With PBEsol, we obtain for Rb₂LiIrH₆ (P3̄m1) an electron effective mass of 1.07 electron masses.

Calculations on NaLa2TlSe2S2 (P2/m) with HSE06 yield an electron effective mass of 0.70 electron masses.